{"formula": "luzonite-type In₀.₂₅Ga₀.₇₅P", "sg": "P4̄3m", "xc": "PW91", "remark": "doubtful: it includes the strain energy of another functional's geometry", "E_mix (ref. GaP and InP, both F4̄3m) [meV per atom]": 21.62}